1. amorphous InGaO_x (In/Ga = 1/5), Ga atom (bonded to 5 O at 1.86 to 2.14 Å), quenched structure 6, no defects: LAK on r²SCAN geometries (remark: such values missed their lab check; a learned potential made the glass) ⁷¹Ga NMR quadrupolar coupling parameter C_Q -16.2 MHz
2. amorphous In-Ga-Zn oxide (In:Ga:Zn = 1:4:1), Ga atom (bonded to 4 O; 3.79 Å from the defect) at an O vacancy (charge 0; the missing O was bonded to 1 Ga and 2 Zn; nearest metals Zn at 1.5 Å, Ga at 1.7 Å, Zn at 1.9 Å, Ga at 3.2 Å and In at 3.6 Å): HSE06 on r²SCAN geometries (remark: such values missed their lab check; a learned potential made the glass; includes a lasting rearrangement of the glass) ⁷¹Ga NMR quadrupolar coupling parameter C_Q 10.4 MHz
3. amorphous GaZnO_x (Ga/Zn = 5/1), Ga atom (bonded to 4 O; 2.87 Å from the defect) at interstitial H (charge -1; as H on metal; nearest metals Ga at 1.6 Å, Zn at 2.2 Å, Zn at 2.8 Å, Ga at 2.9 Å and Ga at 3.0 Å): LAK on r²SCAN geometries (remark: such values missed their lab check; a learned potential made the glass; usually not the lowest form at this charge) ⁷¹Ga NMR quadrupolar coupling parameter C_Q 25.0 MHz
4. amorphous Ga-Zn oxide (Ga:Zn = 2:1), Ga atom (bonded to 5 O; to 4 O without the defect; 2.57 Å from the defect) at an O vacancy holding two H (charge +2; as one H on metal and a hydroxyl; the missing O was bonded to 2 Ga and 1 Zn; nearest metals Zn at 1.7 Å, Ga at 1.8 Å, Ga at 3.1 Å, Ga at 3.3 Å and Ga at 3.3 Å): LAK on r²SCAN geometries (remark: such values missed their lab check; a learned potential made the glass; includes a lasting rearrangement of the glass; the sign means little, as η is near 1) ⁷¹Ga NMR quadrupolar coupling parameter C_Q 25.9 MHz